r²SCAN+SOC gives a neutral Pd-on-Nb antisite (next to 9 Nb and 5 Pd) in Nb5Pd2 in I4/mmm (35-atom cell, Nb-rich) (remark: doubtful: it includes the strain energy of another functional's geometry) a defect formation enthalpy ΔH_f of 1.01 eV.

r²SCANh predicts that Sc2AlInSe6 in Cm has a calculated E_g of 1.54 eV.

PET-OMat-S (machine-learned potential) gives HfMoZrSnSe8 in No. 2 (remark: doubtful: it includes the strain energy of another functional's geometry) an E_mix (ref. HfMoSn2Se8 and HfMoZr2Se8, both C2/m) of 15.09 meV atom⁻¹.

GGA-PBEsol gives a Sn-for-Zn substitution (4-fold site) in Zn2Mo3O8 in No. 186 (1 in every 4 substituted) (remark: doubtful: this method may have relaxed the cell to another structure than the given one) a density of states within about 0.4 eV of the Fermi energy of 0.211 states/eV per atom.

HSEsol predicts that Cs4HF2Br in Pmmm (remark: doubtful: it includes the strain energy of another functional's geometry) has an E_mix (ref. Cs4H3Br and Cs4F3Br, both Pmmm) of 19.79 meV atom⁻¹.

GGA-PBEsol gives Li3AlGa2O6 in No. 8 a volume per atom of 10.6 Å³ per atom.

LDA predicts that the (110) face of Au2Ag7Ga2 in No. 12 (13.9 Å slab) has a density of states within about 0.2 eV of the Fermi energy of 0.326 states/eV per atom.

HSE gives the (11-20) surface of MgHg2ZnS4 in R3m (8.0 Å film) an electron affinity (EA) of 4.06 eV.

GGA-PBEsol predicts that Hf2Zr3Rh3 in No. 71 has a cell parameter a of 3.385 Å, a b lattice parameter of 4.666 Å, a c-axis lattice parameter of 18.36 Å, a D_calc of 10.76 g/cm³, a mean nearest-neighbor separation of 2.773 Å and a smallest interatomic separation of 2.769 Å.

r²SCAN+rVV10 gives Zn substituting for Cu in HfPt6Cu in P4/mmm (1 in 4) a substitution energy of -1.10 eV.

HSE gives a neutral Ti interstitial in HfTiAsP in No. 186 (32-atom simulation cell, with respect to the elemental phases) (remark: doubtful: it includes the strain energy of another functional's geometry) a defect formation enthalpy ΔH_f of 1.64 eV.

WC predicts that the (010) face of LaCoAl in No. 12 (6.6 Å slab) has an E_vac − E_F of 2.76 eV.

r²SCAN gives the (11-20) face of TaTi2O6 in No. 162 (9.9 Å slab) an electron affinity (EA) of 4.25 eV.

LDA gives an In-for-Zn substitution in Ca2Mg3Zn in No. 166 (1 in every 4 substituted) (remark: doubtful: it includes the strain energy of another functional's geometry) a substitution energy of -0.90 eV.

GGA-PBEsol predicts that the neutral Mg vacancy (site 3 of 4) in Mg7CuO8 in No. 123 (32-atom simulation cell, with respect to the elemental phases) (remark: doubtful: a missing or small moment may come from starting with too little spin, or none) has a defect formation enthalpy ΔH_f of 6.78 eV.

optB88-vdW predicts that the (001) face of WMo6 in No. 139 (11.0 Å slab) has an E_vac − E_F of 3.29 eV.

HSE predicts that Ca5LaAg4Ga2 in No. 65 (close dopant pair) (remark: doubtful: it includes the strain energy of another functional's geometry) has a pair association energy (negative favors association) of -0.065 eV.

HSE12+SOC predicts that the (010) face of H2PbAlO2F3 in No. 2 (11.6 Å slab) has an electron affinity (EA) of 2.56 eV.

rVV10 predicts that a two-dimensional (2D) nanosheet of ZrSn2S2Se4 in No. 8 (number of layers: 1) (remark: doubtful) has a VBM depth below vacuum of 6.10 eV.

r²SCAN gives a Mg-for-Be substitution in Sr3BeN2O in No. 123 (1 in every 4 substituted) a calculated maximum bandgap in the neighbourhood of the Fermi energy of 0.965 eV and a calculated highest occupied to lowest unoccupied eigenvalue gap of 0.965 eV.

r²SCAN+D3(BJ) gives a two-dimensional (2D) nanosheet of LiScI4 in No. 12 (2L) a cleaving energy of 0.21 J/m^2.

GGA-PBEsol predicts that CsVS2 in No. 15 has an E_f of -1.15 eV atom⁻¹.

GGA-PBEsol gives a Nb-for-Ti substitution (site 1 of 2) in Ni3Ti-type TiPd3 (1 in every 12 substituted) a density of states within about 0.4 eV of the Fermi energy of 0.535 states/eV per atom.

HSE predicts that the (110) face of PdNi2Zn3 in No. 123 (7.8 Å slab) (remark: doubtful) has a density of states within about 0.2 eV of the Fermi energy of 0.385 states/eV per atom.